Simulation summary

| Formula | Symmetry | Theory | Remark | Mean electron mass [electron masses] |
|---|---|---|---|---|
| ZrSnPtSe6 | Cm | rVV10 | doubtful | 0.73 |
| BaSrLa4Ca2O10 | I422 | DFT-PBEsol | - | 0.74 |
| Ga2Se2S | Cm | r2SCAN+D3(BJ)-ATM | - | 0.20 |
| LuAlTa2O8 | P2/m | DFT-r2SCAN | doubtful | 0.95 |
| TiSi3C4 | Amm2 | DFT-r2SCAN | doubtful | 0.56 |
| CaSF6 | C2 | DFT-PBEsol | doubtful | 3.29 |
| K2AuAs | Cmcm | DFT-HSE06 | - | 0.31 |
| ZnAgAsO4 | Cmcm | DFT-PBEsol | - | 0.25 |
| BiSbTe2Br2 | Pm | vdW-DF3-opt2 | - | 0.18 |
| LaYSe4 | C2/m | WC | - | 0.42 |
| Rb4SSe | P4/mmm | vdW-DF-cx | - | 0.32 |
| YBiO4 | P2/c | DFT-PBEsol | - | 0.34 |
| Ba2ScAuO6 | Fm-3m | DFT-HSE06 | doubtful | 0.57 |
| Rb4HIBr2 | P2/m | N12-SX | doubtful | 1.00 |
| InAl4P5 | R3m | DFT-r2SCAN | - | 0.34 |
| RaBaSe2 | R-3m | optB88-vdW | - | 0.43 |
| SrZrO2S | P4mm | DFT-HSE06 | - | 0.51 |
| InAl4P4Sb | R3m | vdW-DF-C09 | - | 0.34 |
| Li3NbSe3Te | R3m | MGGAC | - | 1.74 |
| SrMn2Cl6 | P-31m | DFT-PBEsol | doubtful | 2.35 |
| Zn2GaNO2 | Cmc21 | DFT-r2SCAN | - | 0.18 |
| MgTiRhIn | F-43m | LAK | - | 1.17 |
| Ca2Ag2SeTeF2 | P4mm | DFT (LDA) | - | 0.19 |
| Li2GaAlO4 | I-4 | DFT-r2SCAN | - | 0.46 |